Computed values

- CH4 adsorbed on bare hexagonal La2O3(0001), coverage 0.83 × 10¹⁴ cm⁻², molecular state: r²SCAN+rVV10 shortest bond from adsorbate C to surface La 3.27 angstrom, largest Δd(C-H) on adsorption 0.004 angstrom